Computed values

PBEsol gives a (110)-oriented LiNi2Si surface [Fm-3m] (9.7 Å film) a calculated band gap of 0.0 eV.

HISS predicts that a (110)-oriented CsVCl6 surface [F-43m] (10.6 Å film) (remark: doubtful: it includes the strain energy of another functional's geometry) has a surface energy of 0.0 J/m2.

MS-PBEl gives a (110)-oriented BaYPt2 surface [P4/mmm] (10.1 Å film) a calculated band gap of 0.0 eV.

r2SCAN predicts that a neutral Ni vacancy (site 2 of 2) in Ni4Zn3Ga [Pmma] (32-atom cell, from the pure elements) has a defect formation energy of 0.7 eV.

HSE06 gives BaCa3Se4 [Imma] a calculated band gap of 2.9 eV.

PET-OMAD-S (machine-learned potential) predicts that CuGeP2 [I-42d] has an energy of formation of -0.1 eV/atom.

Hartree-Fock gives Hg-site Tl in Mg2HgSe3 [Cc] (1 in 6) (remark: doubtful) a net spin moment of the cell of 1 μB.

PBEsol gives the (11-20) surface of PtSeTe [P3m1] (3.9 Å film) an ionization energy of 4.2 eV.

PET-OMat-S (machine-learned potential) predicts that a neutral Au-on-Rb antisite defect in RbK3Au2P2 [Pm] (32-atom cell, from the pure elements) has a defect formation energy of 0.2 eV.

r2SCAN predicts that W-site Lu in D019 WIr3 [P6_3/mmc] (1 in 6) has a substitution energy of -1.4 eV.

LDA gives a two-dimensional structure of Zr3TaTe8 [R-3m] (1 layer) a work function of 4.9 eV.

HSE06 gives a neutral Ag vacancy (14-fold site) in Mg2Sc3Ag3 [C2/m] (32-atom cell) a density of states within about 0.4 eV of the Fermi level of 0.566 states/eV per atom.

HSE06 gives Ni6AuAg3In2 [P3m1] a density of states within about 0.4 eV of the Fermi level of 0.485 states/eV per atom.

LDA gives a (001) thin film of CaTiF6 (about 8 Å thick, with Cl for the outermost F) an electron affinity of 5.1 eV.

As measured, Mg0.5Zn0.5O (alloy) has a band gap of 4.5 eV (film). r2SCAN predicts that a (100)-oriented MgZnO2 surface [Pna2_1] (5.7 Å film) has a calculated band gap of 2.7 eV.

HSE12s+SOC gives a (100) thin film of ScTe4 (about 13 Å thick, with Se for the outermost Te) a work function of 5.5 eV.